Crystal  Space group  Functional  Result
hexagonal U2N3  -  DFT-r2SCAN  states at Fermi level with spin-orbit coupling 0.33 per eV per atom
Mn2SiO5  Pnnm, #58  r2SCAN+U  nearest neighbours (Si–O) 1.61 Å; nearest neighbours (Mn–O) 1.87 Å
Y2ScAlO6  P21/c, #14  DFT-HSE06  calculated least direct gap 6.47 eV; calculated band gap with spin-orbit coupling 6.30 eV
Ca3InP3  Pnma, #62  DFT-r2SCAN  elastic constant (C44) 39.5 GPa; elastic constant (C55) 34.8 GPa; elastic constant (C66) 34.4 GPa
HfPt3Zn2  P-3m1  DFT-r2SCAN  permittivity at 633 nm (ε1) -7.2; permittivity at 633 nm (ε2) 11
BaMoRuP2  I-4m2, #119  DFT-r2SCAN  calculated band gap 0.00 eV
La4Pd2Au5  P2/m, #10  DFT-r2SCAN  mean Bader basin volume (La) 21.7 Å³; mean Bader basin volume (Pd) 22.6 Å³; mean Bader basin volume (Au) 27.8 Å³
Mn2VSe4  C2/m, #12  DFT-r2SCAN  net moment 1.57 μB per atom
Pu2TeI2  R-3m, #166  DFT-HSE06  calculated band gap 0.00 eV
Sr2Ca2MnFe3O12  Pm, #6  r2SCAN+U  mean Bader basin volume (Sr) 14.6 Å³; mean Bader basin volume (Ca) 11.5 Å³; mean Bader basin volume (Mn) 6.7 Å³; mean Bader basin volume (Fe) 6.6 Å³; mean Bader basin volume (O) 11.8 Å³
EuMgCdP2  P3m1  DFT-r2SCAN  energy of formation -0.97 eV per atom
Pd6GaSb  P4/mmm  DFT-r2SCAN  field gradient Vzz (Ga) -0.03 ×10²¹ V/m²; field gradient Vzz (Sb) 1.49 ×10²¹ V/m²; field gradient's asymmetry (Sb) 0.00; quadrupole coupling size (Sb) 19.6 MHz; highest NQR line (Sb) 5.87 MHz
TlZnScF6  Imma  DFT-r2SCAN  electron density of states mass 2.3 m_e; effective density of conduction states at 300 K 8.6e+19 per cm³; distance to the next conduction band 0.78 eV; hole mass 4.0 m_e; hole density of states mass 9.6 m_e; effective density of valence states at 300 K 7.5e+20 per cm³
Sc3Rh2Ga  P4/mmm, #123  DFT-r2SCAN  interband ε2 (3 eV) 10; interband ε2 (5 eV) 12
LaZrGe  I4/mmm, #139  DFT-r2SCAN  mean interband ε2 from 800 to 2500 nm 22
C24H40O6  P-1, #2  DFT-HSE06  calculated band gap 5.79 eV